Simulation summary

We ran r2SCAN on the Σ13 (510)[001] symmetric tilt grain boundary in diamond-cubic Si (remark: not checked against measurements; a lower structure may exist) and found that its specific grain boundary energy is 0.705 J/m2 and its BFV (boundary free volume per unit area) is 0.25 Å.

We ran r2SCAN on the Σ3 (11-1)/(-1-15)[1-10] asymmetric tilt grain boundary in fcc Al (remark: this method missed its lab check) and found that its interfacial energy of the grain boundary is 0.521 J/m2 and its area-normalized excess volume is 0.32 Å.

When the asymmetric 61.9° grain boundary (1 -5 5)/(-7 -1 1) (Σ17) in CsCl-type OsAl is calculated with RPBE (remark: not checked against measurements), the interfacial energy of the grain boundary is 1.29 J/m2.

We ran PBEsol on the (31-43) twin boundary in WC-type WC (remark: not checked against measurements) and found that its specific grain boundary energy is 3.606 J/m2.

We ran r2SCAN on the (332)[11̄0] symmetrical tilt grain boundary in the β phase of tin (remark: this method missed its lab check; r2SCAN puts another bulk phase lower; sensitive to the k-points) and found that its specific grain boundary energy is 0.173 J/m2 and its BFV (boundary free volume per unit area) is 0.29 Å.

When the (11-25)[1-100] symmetric tilt grain boundary in hcp Os is calculated with r2SCAN (remark: this method missed its lab check), the interfacial energy of the grain boundary is 2.664 J/m2 and the area-normalized excess volume is 0.36 Å.

When the (20-21)[1-210] symmetric tilt grain boundary in hcp Zr is calculated with PBEsol (remark: the same calculation in r2SCAN missed its lab check), the specific grain boundary energy is 0.308 J/m2.

We ran RPBE on the Σ73 (11 -3 4)[11-2] symmetric tilt grain boundary in bcc Mo (remark: the same calculation in r2SCAN missed its lab check) and found that its specific grain boundary energy is 1.930 J/m2.

When the asymmetric 40.5° grain boundary (5 -14 3)/(-5 -13 6) (Σ23) in CsCl-type IrAl is calculated with PBEsol (remark: not checked against measurements), the interfacial energy of the grain boundary is 1.51 J/m2.

When the Σ7 (321)[-111] symmetric tilt grain boundary in bcc Nb is calculated with PBEsol (remark: the same calculation in r2SCAN missed its lab check), the specific grain boundary energy is 1.081 J/m2.

When the Σ67 (337)[1-10] symmetric tilt grain boundary in fcc Ir is calculated with r2SCAN (remark: this method missed its lab check), the interfacial energy of the grain boundary is 1.389 J/m2 and the area-normalized excess volume is 0.25 Å.

When the (323) twin boundary in θ-CuAl2 is calculated with RPBE (remark: not checked against measurements; sensitive to the k-points), the specific grain boundary energy is 0.332 J/m2.

We ran PBEsol on the asymmetric 50° grain boundary (-3 0 1)/(-5 -1 8) in C11b WSi2 (remark: not checked against measurements; a lower structure may exist) and found that its interfacial energy of the grain boundary is 2.33 J/m2.

When the asymmetric 44.4° grain boundary (1 -11 5)/(-1 -1 1) (Σ21) in fluorite PtAl2 is calculated with r2SCAN (remark: not checked against measurements), the interfacial energy of the grain boundary is 0.91 J/m2.

We ran HSE06 on the Σ3 (55-1)/(117)[1-10] asymmetric tilt grain boundary in diamond-cubic Ge (remark: not checked against measurements; may depend on the cell's size) and found that its specific grain boundary energy is 0.454 J/m2.

We ran PBEsol on the Σ13 (510)[001] symmetric tilt grain boundary in rock-salt TiN (remark: not checked against measurements) and found that its specific grain boundary energy is 2.249 J/m2.

We ran PBEsol on the asymmetric 90° grain boundary (0 0 -1)/(2 -1 0) in D022 Al3Ti (remark: not checked against measurements) and found that its interfacial energy of the grain boundary is 1.42 J/m2.

When the asymmetric 61.9° grain boundary (1 -5 5)/(-7 -1 1) (Σ17) in fluorite NiSi2 is calculated with RPBE (remark: not checked against measurements), the interfacial energy of the grain boundary is 0.7 J/m2.

We ran PBEsol on the asymmetric 46.8° grain boundary (1 -12 8)/(14 -3 2) (Σ19) in fcc Rh (remark: not checked against measurements) and found that its interfacial energy of the grain boundary is 1.51 J/m2.

We ran r2SCAN on the Σ9 (110)/(-7-78)[1-10] asymmetric tilt grain boundary in bcc Ta (remark: this method missed its lab check; may depend on the cell's size) and found that its specific grain boundary energy is 1.390 J/m2 and its BFV (boundary free volume per unit area) is 0.18 Å.

We ran PBEsol on the asymmetric 35.4° grain boundary (1 -4 1)/(-11 -4 5) (Σ27) in bcc W (remark: not checked against measurements) and found that its interfacial energy of the grain boundary is 2.71 J/m2.

When the (1̄02) twin boundary in monoclinic ZrO₂ is calculated with HSE06 (remark: not checked against measurements), the specific grain boundary energy is 0.934 J/m2.

When the Σ55 (9-52)[11-2] symmetric tilt grain boundary in fcc Cu is calculated with r2SCAN (remark: this method missed its lab check), the interfacial energy of the grain boundary is 0.872 J/m2 and the area-normalized excess volume is 0.29 Å.

When the Σ3 asymmetric [11̄0] tilt GB with boundary planes (111̄) and (1̄1̄5) in CsCl-type RuAl is calculated with PBEsol (remark: not checked against measurements), the specific grain boundary energy is 1.014 J/m2.

We ran PBEsol on the (101̄3) twin boundary of WC-structured TaN (remark: not checked against measurements) and found that its specific grain boundary energy is 2.233 J/m2.

When the (10-14)[1-210] symmetric tilt grain boundary in AlB2-type TiB2 is calculated with PBEsol (remark: not checked against measurements), the specific grain boundary energy is 3.061 J/m2.

We ran HSE06 on the Σ5 (310)[001] symmetric tilt grain boundary in rock-salt MgO (remark: not checked against measurements) and found that its specific grain boundary energy is 1.581 J/m2.

When the (012) twin boundary in MnP-type NiSi is calculated with r2SCAN (remark: not checked against measurements), the interfacial energy of the grain boundary is 0.956 J/m2 and the area-normalized excess volume is 0.16 Å.

We ran PBEsol on the asymmetric 48.2° grain boundary (5 -7 1)/(-1 -1 1) (Σ15) in CsCl-type NiAl (remark: not checked against measurements) and found that its interfacial energy of the grain boundary is 1.21 J/m2.

We ran r2SCAN on the Σ3 (110)/(114)[1-10] asymmetric tilt grain boundary in rock-salt TaC (remark: not checked against measurements) and found that its interfacial energy of the grain boundary is 1.518 J/m2 and its area-normalized excess volume is 0.10 Å.

We ran PBEsol on the Σ3 (77-5)/(-1 -1 11)[1-10] asymmetric tilt grain boundary in fcc Ag (remark: the same calculation in r2SCAN missed its lab check; may depend on the cell's size) and found that its specific grain boundary energy is 0.444 J/m2.

When the (202̄3)[12̄10] symmetric tilt grain boundary of hcp Re is calculated with r2SCAN (remark: this method missed its lab check), the interfacial energy of the grain boundary is 1.491 J/m2 and the area-normalized excess volume is 0.18 Å.